- ruthenium metal (Ru) (#194), stretched along [10$\bar{1}$0], otherwise unconstrained: r²SCAN elastic strain energy per atom under a tensile strain of 15% 320.7 meV/atom, elastic strain energy per atom under a tensile strain of 17.5% 400.4 meV/atom, elastic strain energy per atom under a tensile strain of 20% 477.6 meV/atom
- aluminum nitride (AlN) (#186), periodically ordered alloy containing 1 Sc_Al per 6 Al lattice sites, wurtzite, charge-neutral Al$_5$ScN$_6$ supercell, space group P31m, (10$\bar{1}$0)[$\bar{1}$2$\bar{1}$0] shear, other stress components relaxed: r²SCAN strain energy at 21% shear strain 131.0 meV/atom, strain energy at 22.3% shear strain 144.5 meV/atom, strain energy at 24.5% shear strain 166.3 meV/atom, strain energy at 28% shear strain 200.0 meV/atom
- Ir (Fm-3m), in shear on (110) along [1-10], other stresses relaxed: r²SCAN (remark: past the first instability in r2SCAN) strain energy at 31.5% shear strain 655.4 meV/atom
- RuAl (Pm-3m), in compression along [111], other stresses relaxed: r²SCAN stored elastic energy at 0.8% strain in compression 0.9 meV/atom, stored elastic energy at 2% strain in compression 6.0 meV/atom, stored elastic energy at 4% strain in compression 25.7 meV/atom, stored elastic energy at 6% strain in compression 62.2 meV/atom, stored elastic energy at 8% strain in compression 119.2 meV/atom, stored elastic energy at 10% strain in compression 200.3 meV/atom
- gallium(III) arsenide (GaAs) (#216), under (001)[100] shear, all other stress components relaxed: r²SCAN strain energy at 1.4% shear strain 0.8 meV/atom, strain energy at 3.5% shear strain 5.2 meV/atom, strain energy at 7% shear strain 20.9 meV/atom, strain energy at 10.5% shear strain 46.6 meV/atom, strain energy at 14% shear strain 82.2 meV/atom, strain energy at 17.5% shear strain 126.5 meV/atom
- gallium(III) nitride (GaN) (#186), B4 structure, uniaxial strain ε$_{zz}$ with z ⊥ (0001), ε$_{xx}$ = ε$_{yy}$ = 0: r²SCAN elastic strain energy per atom under a tensile strain of 1.2% 1.9 meV/atom, elastic strain energy per atom under a tensile strain of 3% 12.2 meV/atom, elastic strain energy per atom under a tensile strain of 6% 47.1 meV/atom, elastic strain energy per atom under a tensile strain of 9% 100.6 meV/atom, elastic strain energy per atom under a tensile strain of 12% 166.9 meV/atom, elastic strain energy per atom under a tensile strain of 13% 189.6 meV/atom
- molybdenum phosphide (MoP) (#187), WC structure, under uniaxial tensile stress along [2$\bar{1}$$\bar{1}$0]: r²SCAN elastic strain energy per atom under a tensile strain of 1% 1.3 meV/atom, elastic strain energy per atom under a tensile strain of 2.5% 8.1 meV/atom, elastic strain energy per atom under a tensile strain of 5% 30.2 meV/atom, elastic strain energy per atom under a tensile strain of 7.5% 63.8 meV/atom, elastic strain energy per atom under a tensile strain of 10% 106.2 meV/atom, elastic strain energy per atom under a tensile strain of 12.5% 155.0 meV/atom
- silicon (Si) (#227), under (110)[1$\bar{1}$0] shear, all other stress components relaxed: r²SCAN strain energy at 42% shear strain 427.2 meV/atom